Simulation summary

YSAt [P21/m, No. 11] was studied in HSE03, where its volume per atom equals 38.8 Å^3/atom.

K2CaCdSb2 [P-4m2] (-1.2% uniaxial strain along [100]) was studied in r²SCAN, where its volume per atom equals 34.5 Å^3/atom.

Pd5Zr [Cmmm, No. 65] was studied in MACE-MPA-0 (machine-learned potential), where its volume per atom equals 16.2 Å^3/atom.

W3V [Immm, No. 71] was studied in WC, where its volume per atom equals 15.1 Å^3/atom.

Within PET-OMat-S+D3(BJ) (machine-learned potential), YLi2NaP2 [P-3m1, No. 164] is found to have a volume per atom of 16.6 Å^3/atom.

WMo2STe2Se3 [Cm] was studied in BEEF-vdW, where its volume per atom equals 23.6 Å^3/atom.

Cs2Pb2I2Cl3Br [Amm2] was studied in GGA-PBEsol, where its volume per atom equals 38.6 Å^3/atom.

BiIn2LaTe4 [P2/m, No. 10] ((001) biaxial strain, ε = +2.4%) was studied in HISS, where its volume per atom equals 36.9 Å^3/atom.